Calculated properties

Within DFT-r2SCAN, monoclinic NiIr₃Ge₄ in Pm, No. 6 is found to have a compression modulus of 179 GPa.
monoclinic AgBi₅Nb₄O₁₈ in Cm, No. 8 was studied in DFT-r2SCAN, where its net magnetic moment μ equals 0.00 μ_B/atom.
The (0001) face of hexagonal Y₃InN₂ in P6₃/mmc, No. 194 was studied in DFT-r2SCAN (remark: on the Y side of (0001), next to Y), where its r2SCAN energy of H₂ fragments coadsorbed on neighboring sites equals -2.43 eV.
Within r²SCAN+rVV10, tetragonal Re₂Al in I4/mmm, No. 139 is found to have a compression modulus of 281 GPa.
tetragonal PbCu₇In₈Te₁₆ in I4̄, No. 82 was studied in HSEsol, where its crystal density equals 6.07 g/cm3 and its energy above the convex hull of competing phases equals 68 meV per atom.
Within r²SCAN+U, the (202̄1) face of 4H-barium manganite in P6₃/mmc, No. 194 is found to have a surface energy of 1.13 J/m².
β-NaCaAlF₆ was studied in DFT-r2SCAN, where its electronic part of the relative permittivity (εel) equals 1.91, its lowest Γ-point optical vibrational wavenumber equals 58 cm^-1 and its highest phonon frequency at Γ with the non-analytical term correction equals 675 cm^-1.
CaAu12 in I4/mmm was studied in DFT-r2SCAN, where its crystal density equals 15.99 g/cm3, its energy above the convex hull of competing phases equals 31 meV per atom, its E_coh per atom equals 3.47 eV per atom and its electronic DOS g(EF) equals 0.23 per eV per atom.
Within an optimally tuned hybrid (PBE-based, with a spin-orbit correction), orthorhombic LaCd₃As₃ in Cmcm, No. 63 is found to have a computed difference between the minimum direct gap and the fundamental gap with the optimally tuned hybrid functional of 0.00 eV.
Hg8Cd3CrTe12 in P1 was studied in r²SCAN+rVV10 (remark: the magnetic order is undecided), where its maximum local magnetic moment equals 3.63 μB, its magnetization equals 0.06 T and its ferromagnetic stabilization energy relative to the lowest competing magnetic order equals 1 meV per magnetic atom.
Within r²SCAN+U, scaled to measurement, olivine-type CaYGaO₄ is found to have a r2SCAN+U-derived photon energy of Mn(II) emission of 1.78 eV.
Within DFT-r2SCAN, cubic Zr₆Ta₆F in Fd3̄m, No. 227 (no spin) is found to have a computed band gap of 0.00 eV.
Within r²SCAN+rVV10, the (21-30) surface of NiAs-type PtBi in P63/mmc is found to have a surface energy of 0.95 J/m².
L21 Ni₂TiIn was studied in r²SCAN, from the Fermi surface, where its average plasma frequency equals 3.96 eV.
The (001) face of monoclinic Sc₃ZrO in Cm, No. 8 was studied in DFT-r2SCAN, where its surface energy equals 1.51 J/m².
MoAs in P-6m2 was studied in DFT-r2SCAN, where its net magnetic moment μ equals 0.00 μ_B/atom.
Within DFT-r2SCAN, the (112̄0) face of hexagonal Mg₂IrGa₃ in P6₃/mmc, No. 194 is found to have an E_vac − EF of 4.13 eV.
Within G₀W₀@r²SCAN, with spin-orbit coupling where it matters, at 300 K, trigonal Mg₂Ga₂Se₄S in P3̄m1, No. 164 (start: r²SCAN, carriers: electrons) is found to have a G0W0 electron density-of-states effective mass of 0.18 m0.
The (311) surface of Sc2Co5GaB2 in P4/mbm (no spin) was studied in DFT-PBEsol, where its surface energy equals 2.55 J/m².
The (0001) surface of Pt2S3 in R-3m was studied in RPBE (remark: on (0001), nearest to S), where its RPBE energy of CO₂ fragments coadsorbed on neighboring sites equals 2.32 eV.
Within r²SCAN+D4, rhombohedral ordered Bi₂Te₁.₅Se₁.₅ in R3m, No. 160 is found to have a shear modulus of 18 GPa and an E-modulus of 44 GPa.
Within DFT-PBEsol, orthorhombic YGa in Cmcm, No. 63 is found to have an average surface energy γ_avg of the Wulff particle of 1.13 J/m², a Wulff area ratio A_{hkl}/A_total for the dominant form of 49 %, a flatness of the Wulff polyhedron of 1.236, an elongation of the equilibrium morphology of 1.06, a Wulff shape sphericity Ψ of 0.89 and a formation energy at a particle size of 5 nm of -0.479 eV per atom.
Within DFT-r2SCAN, orthorhombic CaRh in Cmcm, No. 63 (remark: the magnetic order is undecided) is found to have a maximum local magnetic moment of 0.29 μB, a magnetization of 0.00 T, an absolute DOS spin polarization at EF of 0.00 % and a ferromagnetic stabilization energy relative to the lowest competing magnetic order of -4 meV per magnetic atom.
Within DFT-r2SCAN, the (103) surface of HfMoTc in Imma is found to have a surface energy of 2.81 J/m².